Computed values

| formula | symmetry | theory | result |
|---|---|---|---|
| In2Al4AsPSb4 | Cm | r²SCAN | average distance between P and its 4 nearest neighbours 2.548 Å; average distance between As and its 4 nearest neighbours 2.614 Å |
| In5AsP2SO2 | Pmm2 | r²SCAN | average distance between P and its 4 nearest neighbours 2.530 Å |